We ran r2SCAN+D4 on YTeBr (Pmmn) and found that its lowest optical phonon frequency ω_opt(Γ) is 50 1/cm and its highest Γ-point phonon frequency including LO–TO splitting is 219 1/cm.
We ran r2SCAN+rVV10 on AuLi3S2 (No. 72) and found that its lowest optical phonon frequency ω_opt(Γ) is 63 1/cm and its highest Γ-point phonon frequency including LO–TO splitting is 435 1/cm.